{"compound": "surface reaction SiH3Br_ads → SiH3_ads + Br_ads on single-crystal Mo(111)", "method": "harmonic transition-state theory on optB88-vdW//rev-vdW-DF2", "remark": "the same calculation in rev-vdW-DF2 missed its lab check on barriers; it probably has a faster way to split; no saddle was found on the path", "log10 of the forward rate constant in s⁻¹ (200 °C)": 13.0, "log10 of the forward rate constant in s⁻¹ (300 °C)": 13.1, "log10 of the forward rate constant in s⁻¹ (400 °C)": 13.1, "log10 of the backward rate constant in s⁻¹ (300 °C, per site at unit coverages)": -4.0, "log10 of the reaction probability per collision from the gas (300 °C)": 0.0}
{"compound": "dissociation of adsorbed PO into adsorbed O and P on Si-terminated NbSi2(10-12)", "method": "harmonic transition-state theory on optB88-vdW//rev-vdW-DF2", "remark": "the same calculation in rev-vdW-DF2 missed its lab check on barriers", "log10 of the forward rate constant in s⁻¹ (200 °C)": 11.6, "log10 of the forward rate constant in s⁻¹ (300 °C)": 11.8, "log10 of the forward rate constant in s⁻¹ (400 °C)": 12.0}
{"compound": "HN(CH3)2* dissociation to N(CH3)2* and H* on C54-phase TiSi2(131) with mixed Si/Ti termination (indexed with a < b < c)", "method": "harmonic transition-state theory on RPBE//rev-vdW-DF2", "log10 of the forward rate constant in s⁻¹ (200 °C)": 4.5, "log10 of the forward rate constant in s⁻¹ (300 °C)": 6.0, "log10 of the forward rate constant in s⁻¹ (400 °C)": 7.0, "log10 of the backward rate constant in s⁻¹ (300 °C, per site at unit coverages)": 6.7, "log10 of the reaction probability per collision from the gas (300 °C)": -3.2}
{"compound": "*CHNH2 → *CHNH + *H on theta-CuAl2(001) (Al-terminated)", "method": "harmonic transition-state theory on RPBE//rev-vdW-DF2", "log10 of the forward rate constant in s⁻¹ (200 °C)": -0.1, "log10 of the forward rate constant in s⁻¹ (300 °C)": 2.2, "log10 of the forward rate constant in s⁻¹ (400 °C)": 3.9, "log10 of the backward rate constant in s⁻¹ (300 °C, per site at unit coverages)": 3.5}